Simulation summary

Within r2SCAN meta-GGA, Sn on Ga's site next to a vacancy of Ga in InGaZnO4 [P2/m] (Ga and Zn ordered in rows, charge -2) (remark: such values missed their lab check) is found to have an initial-state chemical shift of the oxygen 1s binding energy for one atom 1.4 Å from the centre of the defect, referenced to the perfect lattice of -1.13 eV, an initial-state chemical shift of the oxygen 1s binding energy for one atom 1.8 Å from the centre of the defect, referenced to the perfect lattice of -0.88 eV, an oxygen 1s initial-state chemical shift in binding energy, referenced to the perfect lattice and averaged over the 2 atoms in the lower-valued of 2 distinct sets lying 2.9 Å from the centre of the defect of -1.84 eV, an initial-state ΔE<sub>B</sub>(O 1s) w.r.t. perfect crystal (avg. of 2 atoms at r = 2.9 Å from defect center, higher-valued of 2 site types at this r) of -0.46 eV, an initial-state O 1s ΔBE referenced to the defect-free host (1 atom, distance to defect center 3.4 Å, algebraic minimum over 2 nonequivalent sites at that distance) of -1.65 eV and an initial-state ΔE<sub>B</sub>(O 1s) w.r.t. perfect crystal (one atom at r = 3.4 Å from defect center, higher-valued of 2 site types at this r) of -0.38 eV.
Within rev-vdW-DF2, an ordered monolayer of the carboxylic acid C19H38O2 (R-COOH → RCOO* + H*, R = octadecyl, H* on a surface anion) on bare (-111)-oriented monoclinic HfO<sub>2</sub> surface (molecular coverage 4.58 nm⁻², 2 per periodic cell) (remark: this kind of calculation missed its lab check; such changes were mostly too negative) is found to have a WF shift vs. uncoated substrate (flat-band vacuum-level step) of -1.52 eV.
Within ωB97X-D3(BJ), the gas-phase reaction of Co(CH<sub>2</sub>CHCH<sub>2</sub>)(CO)<sub>2</sub> with SiH<sub>2</sub>Cl<sub>2</sub> giving the oxidative-addition product Co(CH<sub>2</sub>CHCH<sub>2</sub>)(SiH<sub>2</sub>Cl)Cl(CO)<sub>2</sub> (remark: a species has a lower, rearranged form) is found to have a Hirshfeld atomic charge q(Co) in the product of -0.01 e.
The reaction O-H* + Ru(acac)2(CO)2 → O-Ru(acac)(CO)2* + Hacac (Ru(acac)2(CO)2 = bis(acetylacetonato)dicarbonylruthenium) on amorphous Ta<sub>2</sub>O<sub>5</sub> film surface with an areal OH density of 4.7/nm² (simulation cell cross-section 1.27 nm²) was studied in rev-vdW-DF2//r²SCAN+rVV10 (remark: r2SCAN+rVV10 missed its lab check on barriers; crowded by its periodic images; one patch of a glass that a learned potential made; the saddle may be that of another motion; the slab has a lower form), where its activation barrier from the adsorbed state equals 1.41 eV and its TS energy relative to separated reactants equals -0.08 eV.
Within r²SCAN-D4//ωB97X-D3(BJ), the gas-phase dissociation ZnH(SiMe3) → Zn(SiMe3) + H (remark: not checked against measurements) is found to have a bond dissociation energy at 0 K of 3.12 eV.
Hf(NEtMe)4 adsorbed on Mo(110), with half a layer of O in threefold hollows (2×1) (molecular adsorption, coverage 0.55 nm⁻²) was studied in rev-vdW-DF2 (remark: not checked against measurements; at best metastable, as a reacted form is lower in r2SCAN+rVV10), where its adsorption energy, negative when adsorption is favourable equals -1.80 eV.
SiIOH_ads → SiOH_ads + I_ads on silicon-terminated Mo<sub>3</sub>Si(110) was studied in harmonic transition-state theory on optB88-vdW//rev-vdW-DF2 (remark: the same calculation in rev-vdW-DF2 missed its lab check on barriers), where its log10(k<sub>f</sub>/s⁻¹) at 200 °C equals 11.4, its log10(k<sub>f</sub>/s⁻¹) at 300 °C equals 11.7, its log10(k<sub>f</sub>/s⁻¹) at 400 °C equals 11.9 and its lg(k<sub>rev</sub>/s⁻¹) at 300 °C, site-normalised, unit coverages equals 11.1.
Within transition-state theory with Eckart tunneling on ωB97M-V//ωB97X-D3(BJ), the gas-phase reaction Mo(MeCp)(CO)(NO) + B(OH)(OSiH3)2 → MoH(OB(OSiH3)2)(MeCp)(CO)(NO) (second reactant: a molecular model of boron's hydroxyl; surface modeled: silica) (remark: not checked against measurements) is found to have a log₁₀[k<sub>∞</sub>(100 °C)/(cm³ molec⁻¹ s⁻¹)] of -15.6, a log₁₀[k<sub>∞</sub>(200 °C)/(cm³ molec⁻¹ s⁻¹)] of -15.8, a log₁₀[k<sub>∞</sub>(300 °C)/(cm³ molec⁻¹ s⁻¹)] of -15.8 and a log₁₀[k<sub>∞</sub>(400 °C)/(cm³ molec⁻¹ s⁻¹)] of -15.9.
Within r²SCAN+rVV10//rev-vdW-DF2, WCl on W(110) (remark: the same calculation in rev-vdW-DF2 missed its lab check; some starts fell apart, so it may be short-lived) is found to have a formation energy referenced to solid W and gas-phase HCl and H<sub>2</sub> of -0.78 eV.
Within r²SCAN+rVV10, free-standing ZrO<sub>2</sub>(111) (cubic P-43m parent phase, thickness of 5 cation layers) (in-plane lattice relaxed, with areas as cut, bare, held to its symmetry) (remark: not checked against measurements; keeps its phase only while its symmetry is held) is found to have an average Bader charge per cation in cation layer 1 from the higher-E<sub>vac</sub> surface of 2.68 e, an average Bader charge per cation in cation layer 2 from the higher-E<sub>vac</sub> surface of 2.70 e, an average Bader charge per cation in cation layer 3 from the higher-E<sub>vac</sub> surface of 2.70 e, an average Bader charge per cation in cation layer 4 from the higher-E<sub>vac</sub> surface of 2.70 e and an average Bader charge per cation in cation layer 5 from the higher-E<sub>vac</sub> surface of 2.68 e.
Within HSE06 on r²SCAN geometries, the Si vacancy at the C core of the Frank partial of vacancy type in SiC (silicon carbide) [P6<sub>3</sub>mc] (4H polytype, b = 1/4[0001], ξ along ⟨11-20⟩, faulted (0001) plane, lowest-energy core among those searched, 12.3 Å line length per defect) (remark: the same calculation in r2SCAN missed its lab check in Si; a neighbour fills the vacancy at the core or in the bulk) is found to have a segregation energy to the dislocation with E<sub>F</sub> at VBM + 0.74 eV, sign chosen so that positive means attraction of 2.80 eV and a segregation energy to the dislocation with E<sub>F</sub> at VBM + 2.27 eV, sign chosen so that positive means attraction of 3.96 eV.
the C_O defect in a TiN(111)/orthorhombic Hf<sub>0.5</sub>Zr<sub>0.5</sub>O<sub>2</sub>/TiN(111) capacitor (1.4 Å from the outermost electrode layer at interface 1, site with 3 Ti + 1 Zr nearest neighbours, areal density 6.3×10¹³ cm⁻²) was studied in HSE06 hybrid DFT (remark: one site in one model; the defect moves or rebonds away from this site; the oxide holds a little charge at the Fermi level; run without spin; only its sign was checked against measurements), where its ΔΦ<sub>B</sub>,n (> 0 when the effective work function increases) equals 0.00 eV.
Within HSE06 + transition-state theory with a kT/h prefactor, a Ge dangling bond (backed by three Ge) near the interface of GeO2 on Ge(001) (1.5 Å into the Ge from interface 2, total charge +1, reaction: Ge-H → bare Ge + H in a nearby bond) (remark: one path at one site in one model; more than one step, with one saddle converged; the products have a lower arrangement; a carrier stays in the bands, so the reacting atoms have another charge; not checked against measurements) is found to have a log10 of the ZPE-corrected reverse rate constant in s⁻¹ at 125 °C of 7.2 and a log10 of the ZPE-corrected reverse rate constant in s⁻¹ at 400 °C of 9.8.
Within RPBE ΔSCF on r²SCAN+rVV10 geometries, a surface Ir atom (bonded to H and 9 Ir; 1.2 Å below the adsorbate-free surface's top heavy atom) beside reacted B2H6 (split into B2H4 (on Ir and O) and 2 × H (on Ir)) on (2×2) phase of fcc-site O on Ir(111) at 1/4 ML coverage (adsorbed at an areal density of 0.98/nm²) (remark: its lab check passed, but had no case like this; other products may be lower) is found to have an E<sub>B</sub>(Ir 4f7/2) (E<sub>F</sub> = 0, calibrated to one experimental line) of 60.42 eV and an Ir 4f7/2 binding energy shift relative to the substrate peak of -0.39 eV.
The reaction O-H* + Mo(NMe2)4 → O-Mo(NMe2)3* + HNMe2 (Mo(NMe2)4 = tetrakis(dimethylamido)molybdenum) at a full inhibitor layer of acetylacetone (enol) (bound by Hacac + OH* → C5H7O2* + H2O; 3.6 per nm²) on amorphous Al2O3 with 7.2 OH per nm² (1.11 nm² cell) was studied in rev-vdW-DF2//r²SCAN+rVV10 (remark: not checked against measurements; a surface atom is drawn up, over an unknown barrier; one patch of a glass that a learned potential made; the slab has a lower form), where its ΔE<sub>rxn</sub> (separated reactants → adsorbed products) equals 1.64 eV and its reaction energy including product desorption, relative to the separated reactants equals 0.37 eV.
A surface N atom (bonded to H and 2 Si, and to Ru of the adsorbate; donating an H bond to N; 2.0 Å below the adsorbate-free surface's top heavy atom) beside intact adsorbed RuO4 on a-Si<sub>3</sub>N<sub>4</sub> surface at coverages of 4.3 nm⁻² for NH<sub>2</sub> and 4.3 nm⁻² for NH (adsorbed at an areal density of 0.86/nm²) was studied in r²SCAN ΔSCF on r²SCAN+rVV10 geometries (remark: its lab check passed, but had no case like this; one small patch, and a learned potential made the glass; the surface is metastable, as it has a lower form; a bond of the surface opens), where its nitrogen 1s ionisation energy referred to the adsorbate-free surface's vacuum level after calibration against a single measured line equals 401.94 eV, its N 1s binding energy shift relative to the substrate peak equals 0.92 eV, its initial-state contribution to the N 1s core-level shift relative to the substrate peak equals 0.96 eV and its final-state component of the N 1s CLS (referenced to the substrate line) equals -0.04 eV.
The Ge–O complex (Ge<sub>Si</sub>–O<sub>i</sub>) in alpha-quartz silica (charge -1, spin 1/2, about C1 symmetry, nucleus: Si with 4 O at 1.60 to 1.62 Å, 4.25 Å from the atom with the most spin) was studied in DD-PBE0 on HSE06 geometries (remark: the isotropic part lacks core polarization), where its A<sub>iso</sub>(²⁹Si) equals 2.32 MHz and its ²⁹Si anisotropic HFCC A<sub>aniso</sub> (A∥ = A<sub>iso</sub> + 2A_aniso) equals -0.08 MHz.
Within r2SCAN meta-GGA, Ca<sub>i</sub> migration in zinc-blende Si<sub>0.5</sub>Ge<sub>0.5</sub> (an ordered alloy, path: the lowest for long-range travel, charge +2) (remark: not checked against measurements) is found to have a lowest eigenvalue of the saddle-point elastic dipole tensor relative to the orientation-averaged ground state (positive for lattice expansion) of -8.5 eV, an intermediate principal component of the activation elastic dipole, saddle point minus orientation-averaged ground state (positive if it expands the crystal) of 8.0 eV and a largest eigenvalue of ΔP<sub>ij</sub> = P<sub>ij</sub>(saddle) − ⟨P<sub>ij</sub>(ground state)⟩ averaged over orientations (positive for lattice expansion) of 8.0 eV.
the (10-10)-plane 180° domain wall of wz-GaN (zigzag 180° wall with IDB* atomic structure, +4% biaxial strain ⊥ P<sub>s</sub>) was studied in HSE06 on r²SCAN+rVV10 geometries (remark: not checked against measurements; small changes of the gap are unreliable), where its theoretical energy gap (of a single domain, on the supercell's k-mesh) equals 2.65 eV, its theoretical energy gap (with the walls, on the supercell's k-mesh) equals 2.62 eV, its valence-band edge shift with respect to the single domain equals 0.03 eV and its change in conduction band minimum from the single-domain value equals -0.01 eV.
a bilayer of GaSe-type In2SSe (Se-In-In-S from the bottom) on InSe in AbbA CbbC stacking (stacking order: bottom → top, anions: uppercase, in-plane lattices: strained to match) was studied in DFT-LDA (remark: not checked against measurements), where its energy relative to AbbA BaaB stacking equals -4.10 meV per unit cell, its van der Waals gap (distance between facing atomic planes) equals 2.833 angstrom, its electrostatic potential offset between vacuum plateaus (top minus bottom) equals -200.7 mV, its interlayer shear mode (SM) frequency for rigid layers equals 15.4 cm^-1 and its interlayer breathing frequency ω<sub>LB</sub> in the rigid-layer model equals 23.6 cm^-1.
Within RPBE on rescaled r²SCAN geometries, a free-standing 0.82 nm diameter [110] nanowire of WSi2 [I4/mmm] (18 atoms per repeat, as W6Si12) (remark: this method missed its lab check on elements' work functions; partly reconstructed from the ideal cut) is found to have a workfunction ϕ of 4.53 eV.
Within RPBE//rev-vdW-DF2, the reaction Ta(N(CH3)2)5(NH3)* → Ta(N(CH3)2)5* + NH3* on N-terminated ε-TaN(10-11) (remark: this method puts whole depositions too far uphill) is found to have a ΔE<sub>r</sub> (each adsorbed species calculated separately) of -2.49 eV.
Within transition-state theory on RPBE//r²SCAN+rVV10, the reaction N-AlMe2* + NH3 → N-AlMe(NH2)* + CH4 (co-reactant's ligand exchange; following N-H* + AlMe3 → N-AlMe2* + CH4; the grafted Al is bonded to one N and one NH2 of the surface) on AlN(10-10) with NH<sub>2</sub> on every surface Al and H on every surface N, one per atom (periodic surface cell, 0.93 nm²) (remark: r2SCAN+rVV10 missed its lab check on barriers; a higher saddle may lie on the way) is found to have a decadic logarithm of the rate per available site in 1/s, from the gas phase over the barrier, at 1 Torr and 100 °C of -12.0, a decadic logarithm of the rate per available site in 1/s, from the gas phase over the barrier, at 1 Torr and 200 °C of -8.8, a decadic logarithm of the rate per available site in 1/s, from the gas phase over the barrier, at 1 Torr and 300 °C of -6.7 and a decadic logarithm of the rate per available site in 1/s, from the gas phase over the barrier, at 1 Torr and 400 °C of -5.2.
the splitting of surface-bound MoO<sub>2</sub>(NH<sub>2</sub>)Cl<sub>2</sub> into surface-bound MoO<sub>2</sub>(NH<sub>2</sub>)Cl and one chlorine adatom on the (001) face of beta-Mo<sub>2</sub>N terminated by molybdenum and nitrogen was studied in optB88-vdW//rev-vdW-DF2 (remark: the same calculation in rev-vdW-DF2 missed its lab check), where its E<sub>TS</sub> − E<sub>IS</sub>, with the adsorbed reactant as initial state equals 0.08 eV.
gaseous CuF(vtms) (name: fluoro(vinyltrimethylsilane)copper) was studied in ωB97X-D3(BJ), where its ZPVE equals 4.300 eV.
A Zn atom (bonded to 3 O; to 4 O without the defect; 3.16 Å from the defect) at interstitial H (charge +1; as a hydroxyl; nearest metals Zn at 2.3 Å, In at 2.5 Å, Zn at 2.6 Å, In at 2.7 Å and Zn at 3.2 Å) in amorphous mixed oxide of indium, gallium and zinc in the atomic proportions 1:1:2 was studied in LAK on r²SCAN geometries (remark: such values missed their lab check; a learned potential made the glass), where its C_Q (e²qQ/h) of ⁶⁷Zn equals 55.8 MHz.
Mn on Si's site in diamond cubic Si [Fd-3m] (net spin 3 μB at charge 0 and 4 μB at charge -1) was studied in DD-r²SCAN (remark: may be a broken-symmetry spin state; such values missed their lab check), where its reorganisation energy λ for q = 0, starting at the q = -1 equilibrium geometry equals 0.10 eV, its Huang–Rhys factor S for relaxation in charge state 0 from the geometry of charge state -1 equals 5.1, its effective phonon energy at charge 0, 0/-1 configuration coordinate equals 19 meV, its reorganisation energy λ for q = -1, starting at the q = 0 equilibrium geometry equals 0.10 eV, its Huang–Rhys factor S for relaxation in charge state -1 from the geometry of charge state 0 equals 5.2 and its effective phonon energy at charge -1, 0/-1 configuration coordinate equals 19 meV.
An O atom (bonded to 2 Si at 1.64 Å with an angle of 131°; 3.1 Å from the defect's centre; 0.9 Å into the amorphous SiO2 from the interface at the Si face (0001) of 4H-SiC) at a regular C-C bond with added H (charge 0; spin moment 1 μB; 1.0 Å into the 4H-SiC from the interface at the Si face (0001) of 4H-SiC) in a stack of SiO<sub>2</sub>/4H-SiC stack with (0001) and (000-1) interfaces (model 4) was studied in HSE06 ΔSCF (remark: atoms' shifts narrowly missed their lab check; one small model of the interface; the mean of any spin-split line; the passivant doesn't stay bonded at the defect; the named bond stays whole, and another breaks), where its O 1s CLS vs. mean BE inside defect-free a-SiO<sub>2</sub> equals -0.83 eV.
Within r2SCAN meta-GGA, the metal with the most spin at an O vacancy holding one H (charge 0; with one electron trapped on metals) in amorphous In-Ga oxide (In:Ga = 1:2) (remark: not checked against measurements; a learned potential made the glass; this method's Ga and In couplings were 30 to 70% too small in two measured radicals; the isotropic part lacks core polarization; such forms are almost never the stable ones) is found to have an isotropic ¹¹⁵In hyperfine coupling (mean over 4 sites where that is In) of 6439 MHz, a minimum ¹¹⁵In a<sub>iso</sub> across the 4 sites where that metal is indium of 2530 MHz, an isotropic hyperfine coupling constant (hfcc) of indium-115, maximum for the 4 sites in which that atom is indium of 8751 MHz and a scatter (1σ) of the isotropic ¹¹⁵In hyperfine coupling (over 4 sites where that is In) of 2718 MHz.
Within r2SCAN meta-GGA, a Ti vacancy in a stack of monoclinic HfO2(010) between TiN(001) electrodes with 3.7 more O per nm² (electrode plane in contact with the oxide, interface 1, first shell of 5 N + 1 O, defect coverage 9.4×10¹³ cm⁻²) (remark: one site in one model; only its sign was checked against measurements) is found to have a ΔΦ<sub>B</sub>,n (> 0 when the effective work function increases) of -0.03 eV.
CH3OH adsorbed on Ni-terminated δ-Ni2Si(100) (axes b < a < c) was studied in detailed balance with unit sticking on RPBE//rev-vdW-DF2 (remark: the same calculation in rev-vdW-DF2 missed its lab check on binding energies), where its log10(k<sub>d</sub>/s⁻¹) for desorption at 200 °C equals 13.3, its log10(k<sub>d</sub>/s⁻¹) for desorption at 300 °C equals 13.7 and its log10(k<sub>d</sub>/s⁻¹) for desorption at 400 °C equals 13.9.
Within r²SCAN+rVV10//rev-vdW-DF2, Al(CH3CH(CH2)CH3)3 adsorbed on Al-terminated Al3Ta(110) (remark: the same calculation in rev-vdW-DF2 missed its lab check on binding energies; some starts fell apart, so it may be short-lived) is found to have a ΔG<sub>ads</sub> (harmonic approximation, 200 °C, 10 Pa) of 0.20 eV, a ΔG<sub>ads</sub> (harmonic approximation, 300 °C, 10 Pa) of 0.50 eV and a ΔG<sub>ads</sub> (harmonic approximation, 400 °C, 10 Pa) of 0.80 eV.